Calculated properties

Crystal; Space group; Theory; Bulk modulus [GPa]
CaLaGe3; Fmmm, no. 69; DFT (r2SCAN); 52
Sr3Hg9TeS11; C2, no. 5; r2SCAN+rVV10; 35